Calculated properties

Formula & Space group & Theory & Remark & Alloy formation enthalpy from the P$\bar{3}$m1 parent compounds Rb$_2$NaIrBr$_6$ and K$_2$NaIrBr$_6$ [meV/atom] \\
\hline
KRbNaIrBr6 & Cm & DFT-r2SCAN & doubtful: it includes the strain energy of another functional's geometry & 0.306 \\